crystal & space group & system & method & remark & result \\
\hline
SiH$_3$Cl(ads) on NiSi(111) with Ni/Si termination & - & - & rev-vdW-DF2 & - & longest Si-H bond length within the adsorbate 1.50 Å; Si-Cl bond length within the adsorbate 2.07 Å \\
cymene adsorbed on Ru(0001) & - & cymene: p-cymene & rev-vdW-DF2 & - & shortest bond from adsorbate C to surface Ru 2.14 Å; shortest bond from adsorbate H to surface Ru 1.87 Å; longest C-C bond length within the adsorbate 1.53 Å; C-H bond length within the adsorbate 1.17 Å \\
CH$_3$NH$_2$ on W(110) & - & - & detailed balance with unit sticking on optB88-vdW//rev-vdW-DF2 & the same calculation in rev-vdW-DF2 missed its lab check on binding energies & log10 of the desorption rate constant in s⁻¹ (200 °C) 2.6; log10 of the desorption rate constant in s⁻¹ (300 °C) 5.0; log10 of the desorption rate constant in s⁻¹ (400 °C) 6.6 \\
monoclinic HfO2 & P21/c & Al on Hf's site, charge -1 & DFT (PBEsol) & - & on-site force constant of Al (softest direction) 9.9 eV/Å²; on-site force constant of Al (intermediate direction) 10.9 eV/Å²; on-site force constant of Al (stiffest direction) 15.5 eV/Å² \\